Computed values

The neutral W_Rh defect (site 2 of 2) in WMoRh2 in #25 (32-atom cell) was studied in HSE06, where its density of states within about 0.4 eV of the Fermi level equals 0.634 states/eV per atom.

Within PBEsol, the Ta_Zr defect in ZrRu3C in #221 (1 in 8) is found to have a density of states within about 0.4 eV of the Fermi level of 0.331 states/eV per atom.

SrAg6Sn2 in #123 was studied in HSE06, where its density of states within about 0.4 eV of the Fermi level equals 0.252 states/eV per atom.

Within HSE06, the neutral In_La defect in LaAuIn5 in #123 (28-atom cell) is found to have a density of states within about 0.4 eV of the Fermi level of 0.383 states/eV per atom.